First-principles data

| compound | symmetry | system | method | remark | result |
|---|---|---|---|---|---|
| CH3CH2O adsorbed on Pt(111) | - | - | optB88-vdW//rev-vdW-DF2 | the same calculation in rev-vdW-DF2 missed its lab check | ΔEf (vs. CH4(g), H2O(g), H2(g)) 1.84 eV |
| θ-Al2O3 | - | vacancy on the O sublattice (VO), O site type: 3 × Al at mean 1.83 Å, spin polarization 0 μB at q = +2 and 1 μB at q = +1 | DD-r²SCAN + one-dimensional multiphonon theory with HSE06 coupling | one charge is never the lowest (negative U); one vibration describes it poorly; depends on where the coupling is taken; such values missed their lab check badly, and real capture can be far faster | electron trapping cross-section at room temperature, direct multiphonon mechanism, trap charge +2 before capture 6e-18 cm² |
| Ga3AlP4 | P-43m | B on P's site, an ordered alloy | r²SCAN with HSE06 band edges | - | zero-phonon line (ZPL) for electron capture at q = -1 1.42 eV; reorganization energy for electron capture by the q = -1 defect 0.26 eV; avg. phonon energy (e⁻ capture at q = -1) 49 meV; lower-bound estimate of the Huang–Rhys parameter S for electron trapping in charge state -1 5.3; classical barrier height Eb for radiationless electron capture at defect charge -1 1.31 eV; 300 K emission peak width (FWHM) for capture of a CBM electron by the -1 charge state 0.31 eV |
| bare CoSi2(111), ending in a Si-Co-Si trilayer | - | ordered monolayer of the amine C10H6F17N (R-NH2 → RNH2*, R = 1H,1H,2H,2H-perfluorodecyl), 3.28 molecules per nm², 2 per cell | rev-vdW-DF2 | - | total number of gauche linkages in the tails 0 per cell; average number of bonds between adsorbate and surface, Nb 1 per molecule; mean d(N_mol–Si_surf) 2.05 Å |
| ZnO | - | Pt at the Zn position (PtZn), overall spin moment 2 μB when the defect charge is +2, 1 μB when it is +1 | DD-r²SCAN + one-dimensional multiphonon theory with HSE06 coupling | the spin is unsure; the carrier changes its orbital on the way; such values missed their lab check badly, and real capture can be far faster | direct nonradiative multiphonon hole capture cross section at room temperature, initial charge state +1 1.4e-17 cm² |
| amorphous HfO2 with 6.7 F/nm² | - | ligand transfer F* + GaCl3 → Cl* + GaFCl2, which hands Cl to a top Hf atom (originally bonded to 5 F and 1 O), 1.19 nm² slab cell | transition-state theory on RPBE//r²SCAN+rVV10 | r2SCAN+rVV10 missed its lab check on barriers; a higher saddle may lie on the way; a lower path may exist; one patch of a glass that a learned potential made; the barrier may be largely the molecule's release from another site; the products lie above the transition state; the surface is metastable, as it has a lower form | log10 of the rate of passing over the activation barrier in s⁻¹ per available site, gas reactant at 1 Torr, 250 °C -6.4; log10 of the rate of passing over the activation barrier in s⁻¹ per available site, gas reactant at 1 Torr, 350 °C -5.4; log10 of the rate constant (s⁻¹) from the adsorbed state at 150 °C 2.4; log10 of the rate constant (s⁻¹) from the adsorbed state at 250 °C 4.2; log10 of the rate constant (s⁻¹) from the adsorbed state at 350 °C 5.5 |
| adsorbate-free In2O3(111) in the bixbyite structure | - | surface In atom (bonded to 5 O, and to N of the adsorbate; 1.0 Å below the adsorbate-free surface's top heavy atom; one of 2 alike) beside intact adsorbed Hf(NMe2)4, coverage 0.56 × 10¹⁴ cm⁻² | HSE06 ΔSCF on r²SCAN+rVV10 geometries | its lab check passed, but had no case like this; its calibration, in a metal, may not carry over | In 3d5/2 BE (vs. E_vac of the adsorbate-free surface, one-point calibration to experiment) 449.47 eV |
| aqueous oxidation of the Si-H bond of SiH-H on an edge of a ten-atom cage cut from silicon and capped with H, as on a (100) face (a cluster model of silicon) by peracetic acid with HF | - | one-step oxidation mechanism, with 3 additional explicit waters, etchant as a preformed complex at 1 M | LC-ωPBE-D3(BJ)/SMD//B3LYP-D4 | this method missed its lab check | ΔG of the reactant complex vs. separated reactants (25 °C) 18.9 kJ/mol; activation free energy ΔG‡ with respect to the isolated reactants for Si–H/O–O cleavage and Si–O/H–O formation with 4 H transferred at 25 °C 150.2 kJ/mol; ΔGPC relative to isolated reactants (T = 25 °C) -398.3 kJ/mol |
| 4H-SiC | P63mc | As on Si's site next to Sc on Si's site, 4H polytype, charge +1, spin 1/2, on the hexagonal site of Si and the quasi-cubic site of Si, about Cs symmetry, nucleus: As with 4 C at 1.88 to 1.94 Å, part of the defect, 5.11 Å from the atom with the most spin | HSE | - | arsenic-75 quadrupolar coupling constant CQ -21.1 MHz; asymmetry parameter η 0.23; Voronoi spin population of the atom 0.000 electrons |
| clean AlN(10-10) slab | - | O atom (in C5H2F5O2; bonded to C, and to Al of the surface; accepting an H bond from O) of reacted hexafluoroacetylacetone (enol) (split into C5H2F5O2 (on Al and N) and F (on Al)), coverage 1.08 × 10¹⁴ cm⁻² | r²SCAN ΔSCF on r²SCAN+rVV10 geometries | not checked against measurements; other products may be lower | ΔEB(O 1s) vs. O bonded to C in gas-phase Hhfac -2.05 eV; initial-state part of the O 1s shift (relative to O bonded to C in gaseous Hhfac) -0.88 eV; final-state shift ΔEf of the O 1s level relative to O bonded to C in gaseous 1,1,1,5,5,5-hexafluoro-2,4-pentanedione -1.17 eV |
| densified amorphous SiO2 | - | reaction Si-O + NH3 → Si-NH2 + H-O of one molecule with one Si-O bond, lowest found in a search over such bonds | r²SCAN+rVV10 | this method missed its lab check on reaction energies; the glass is a bond-switching model | net reaction energy E_rxn (reference: molecule in vacuum and empty glass matrix, negative values favorable) -0.32 eV |
| amorphous phase of In-Ga-Zn-O with 2:1:3 cation stoichiometry | - | O atom (bonded to 2 In and 2 Zn at 2.03 to 2.20 Å), non-defective cell, melt-quench realization 6 | r²SCAN with semicore states | such values missed their lab check; a learned potential made the glass | ¹⁷O quadrupolar coupling constant C_Q 2.93 MHz |
| a single W adatom on two layers of pseudomorphic Zn on Cu(111) | - | - | transition-state theory on r²SCAN+rVV10 | not checked against measurements; the adatom is metastable, as it's lower once it enters or rearranges the surface; functionals disagree on its spin; the added element's arrangement is assumed | hop frequency per pathway in the easiest direction at 25 °C 1.5 s⁻¹; hop frequency per pathway in the easiest direction at 100 °C 490 s⁻¹; hop frequency per pathway in the easiest direction at 250 °C 360000 s⁻¹; hop frequency per pathway in the easiest direction at 400 °C 1.4e+07 s⁻¹ |
| GaAlSb2 | P-4m2 | Fe at the Al position (FeAl), ordered compound, μi set to the pure elements | r²SCAN+rVV10 with HSE06 band edges | not checked against measurements | ΔHf (EF = E_VBM + Eg/2) 1.77 eV; thermodynamically stable charge state at EF = E_VBM + Eg/2 -1 e |
| β-Si3N4 | P6_3/m | C at the Si position next to Hf at the Si position (CSi–HfSi), minimum-energy configuration at every charge state | HSE | the supercell may bias an open shell's anisotropy; not checked against measurements | ∂E^f/∂ε_biax, (001) plane, tensile ε > 0, q = -1, EF = VBM -270 meV/%; lowest slope of formation energy vs. tensile strain among defect orientations, uniaxial stress along [100], charge -1, Fermi level at the valence band maximum -289 meV/%; maximum strain derivative of the defect formation energy over orientations, uniaxial tension along [100], charge state -1, Fermi level at the VBM 58 meV/% |
| substitutional Mn on the Zn site at the 180° domain wall lying in the (21-30) plane of wurtzite ZnO | - | IDB* wall with one kink per 2.5 unit cells, moving by kink propagation, q = 0, wall area per defect 89 Å² | r²SCAN+rVV10 | not checked against measurements | defect binding energy at the domain wall, where positive values favour binding 0.018 eV; absolute energy difference between the two domains 0.000 eV |
| amorphous phase of In-Ga-Zn-O with 4:2:3 cation stoichiometry | - | Zn atom (bonded to 4 O; to 5 O without the defect; 2.33 Å from the defect) at an O vacancy with one H 3.7 Å away (charge -1; as H on metal; the missing O was bonded to 1 In, 1 Ga and 2 Zn; the metals nearest to the vacant site are Zn at 1.6 Å, In at 2.0 Å, In at 2.2 Å, Zn at 2.3 Å and Ga at 3.0 Å) | r²SCAN | not checked against measurements; a learned potential made the glass; it may ionize in a larger cell; metals trap two of the electrons, and in HSE06 such forms are almost never as stable as charge +1; without the cell's charged background, about 0.2 eV higher per unit of positive charge; with the core hole its sign may differ | initial-state Zn 1s core-level binding energy shift relative to the Zn average in the defect-free film 0.49 eV; initial-state contribution to the Zn 1s binding energy shift, referenced to the same atom with no defect present 0.40 eV |
| Ge wet-etch step modeled by Ge-Ge cleavage of the Ge(GeH3)(OH)2-GeH3 cluster with HF in water | - | plus 4 explicit H2O, etchant conc. 1 M, proceeding associatively | ωB97M-V/SMD//B3LYP-D4 | this method missed its lab check; ωB97M-V's barriers for Ge and SiGe are far above those from measured etch rates | gas-phase electronic component of the free-energy barrier at 25 °C 48.4 kJ/mol; continuum solvation correction ΔΔG_solv to the free-energy barrier at 25 °C 9.5 kJ/mol; ZPE contribution to ΔG‡ at 25 °C 10.5 kJ/mol; thermal enthalpy contribution to the Gibbs free energy of activation at 25 °C -4.4 kJ/mol; contribution of the entropy of activation to ΔG‡ at 25 °C (−TΔS‡) 65.6 kJ/mol |
| MgZnO2 (Pmc21) with 12.5% of the Mg sites occupied by In (2.6×10²¹ cm⁻³) | - | ordered alloy phase, periodic dopants in the neutral charge state, undoped r2SCAN lattice vectors, spin-orbit effects omitted | r²SCAN | not checked against measurements | Bloch character of the unfolded band at the Fermi energy 69 %; indium admixture in the band at the Fermi energy 26 %; Fermi-surface band character from the original atom on the dopant site, before substitution 1.0 % |
| SnSSe/ZrSe2 van der Waals bilayer sliding from AbC AbC to AbC BcA stacking, upper SnSSe layer with S facing ZrSe2, Se facing vacuum and Sn in between | - | stacking order: bottom → top, anions: uppercase, in-plane lattices: strained to match | HSE06-D3(BJ) on r²SCAN+rVV10 geometries | not checked against measurements | change in the electrostatic potential step (top vacuum minus bottom vacuum) -19.0 mV; magnitude of ΔP_2D/2 on switching (out-of-plane dipole per unit area) 0.084 pC/m |
| gas-phase ion-pair formation e⁻ + Co(MeCp)(C4H6) → Co(MeCp)⁻ + 1,3-C4H6⁺ + e⁻ | - | ligand: butadiene | PBE0-D3(BJ)//ωB97X-D3(BJ) | not checked against measurements; the double hybrid and the other functionals disagree | reaction threshold energy from thermochemistry at 0 K 10.34 eV |
| Ru(0001) with 1 ML of H in fcc sites | - | surface Ru atom (bonded to 2 H and 9 Ru, and to C of the adsorbate; 0.1 Å above the adsorbate-free surface's top heavy atom; one of 3 alike) beside intact adsorbed CF, coverage 0.99 × 10¹⁴ cm⁻² | r²SCAN on r²SCAN+rVV10 geometries | at best metastable, as a reacted form is lower; a bond of the surface opens | Bader atomic charge q(Ru) in the electronic ground state 0.23 e; QTAIM charge of Ru in the presence of the core hole, including the hole's charge -0.11 e; initial-state Ru 3d5/2 CLS range over like atoms (max − min) 0.06 eV |
| transition state for diffusion of Si into the N-terminated ε-TaN(10-11) surface | - | 1.2 Si per nm², connecting the most stable surface site and the most stable site between 2.15 and 4.3 Å deep | rev-vdW-DF2 | the saddle leads to a state with a displaced host atom | signed vertical distance of Si above the clean slab's top atoms -2.66 Å; shortest d(Si–N) 1.76 Å; shortest d(Si–Ta) 2.27 Å; Si Bader charge 0.46 e |
| NiSi | Pnma | randomly placed Zn atoms on Si sites, 12.0 per 100 lattice sites, or 24% of the Si sites | r²SCAN on PBEsol geometries | a cell changed shape, which a film might not allow | estimated relative weight of Ni states in the Fermi-level PDOS 84 %; estimated relative weight of Si states in the Fermi-level PDOS 11 %; estimated relative weight of Zn states in the Fermi-level PDOS 5 % |
| amorphous ternary oxide containing indium and zinc in a mole ratio of 1 to 2 | - | O atom (bonded to 1 In and 3 Zn; to 2 In and 2 Zn without the defect; 1.88 Å from the defect) at an O vacancy holding one H (charge +1; as H on metal; the missing O was bonded to 3 In and 2 Zn; nearest metals Zn at 1.9 Å, In at 2.1 Å, In at 2.5 Å, In at 2.7 Å and Zn at 2.7 Å) | HSE06 on r²SCAN geometries | such values missed their lab check; a learned potential made the glass | ¹⁷O quadrupolar coupling constant C_Q 2.92 MHz |
| polar orthorhombic (Pca21) HfO2 with La on 12.5% of the cation sites and compensating vacancies on 3.12% of the O sites | - | polar-phase (001) in-plane lattice, ε∥ = 0%, this phase in its lowest-energy epitaxial orientation, single quasirandom Hf28La4O62 supercell | HSE06 on r²SCAN+rVV10 geometries | not checked against measurements | relative energy with respect to the ferroelectric Pca2_1 film 0.0 meV per formula unit |
| Ti_W in free-standing monolayer 2H-WTe2 | - | - | dielectric-dependent range-separated hybrid r²SCAN | such values missed their lab check | (-/2-) double acceptor level above the valence band 1.51 eV; (-/2-) double acceptor level below the conduction band 0.39 eV; (-1/-2) transition level referenced to vacuum -3.69 eV |
| complex of added sulfur and a trivalent carbon center (back-bonded to three Si) near the interface in SiO2-covered polar-face 4H-SiC | - | at a depth of 1.0 Å in 4H-SiC, measured from interface 2 between its C face (000-1) and SiO2 | HSE | one site in one model | total spin magnetic moment (q = 0) 1 μB; nearest-neighbor distance of the S atom, to C, charge state 0 1.742 Å; IAO partial charge on S (charge state 0) 0.08 e; peak single-atom spin from Hirshfeld population analysis, on S, in the 0 charge state 0.58 μB |
| hydroxylated anatase TiO2(001), with 4.7 terminal OH per nm² | - | C atom (in C7H20NSi, which has no bond to the surface; bonded to 3 H and Si; C-Si 1.85 Å; one of 2 alike) of reacted SiMe3(NEt2) (turned into C7H20NSi (with H from the slab, with no bond to the surface)), coverage 0.78 per nm² | r²SCAN on r²SCAN+rVV10 geometries | the real surface's full reconstruction is left out; other products may be lower | Bader atomic charge q(C) in the electronic ground state -0.79 e; QTAIM charge of C in the presence of the core hole, including the hole's charge -1.43 e; screening electrons gained by the adsorbate with the core hole (Bader count, which overstates charge transfer) 0.06; initial-state C 1s CLS range over like atoms (max − min) 0.06 eV |
| N(CH3)2(ads) on Mo3Si(110) with Si termination and a precoverage of 11.8 Si/nm² | - | slab cell with a surface area of 1.35 nm² | r²SCAN+rVV10//rev-vdW-DF2 | the same calculation in rev-vdW-DF2 missed its lab check on clean surfaces; the surface itself rearranges | ΔEf (vs. CH4(g), NH3(g), H2(g)) 0.94 eV; E_ads − E_ads(clean surface), positive if weaker -0.26 eV |
| amorphous In-Ga oxide (In:Ga = 2:1) | - | O atom (bonded to 2 In and 2 Ga; to 1 In and 2 Ga without the defect; 3.30 Å from the defect) at an O vacancy with one H 2.8 Å away (charge -1; as H on metal; the missing O was bonded to 2 In and 2 Ga; the metals nearest to the vacant site are In at 1.8 Å, Ga at 1.9 Å, In at 2.2 Å, Ga at 2.5 Å and Ga at 3.6 Å) | HSE06 on r²SCAN geometries | such values missed their lab check; a learned potential made the glass; metals trap two of the electrons, and in HSE06 such forms are almost never as stable as charge +1; includes a lasting rearrangement of the glass | ¹⁷O quadrupolar coupling constant C_Q 2.03 MHz |
| Si0.5Ge0.5(100)-2×1 with one H saturating the dangling bond of each dimer atom | - | etch step (*Ge)(*Si)GeH2 → the surface without it + GeH2(g) (GeH2 leaving; once the site has reacted with 1 H2), at the Ge that starts bonded to H at 1.53, H at 1.54, Si at 2.39 and Ge at 2.43 Å, whose 2.39 Å bond breaks, whose 2.43 Å bond breaks, 1.22 nm² cell | rev-vdW-DF2//r²SCAN+rVV10 | r2SCAN+rVV10 missed its lab check on barriers; no saddle was found; one random arrangement of the alloy | reaction barrier 3.58 eV |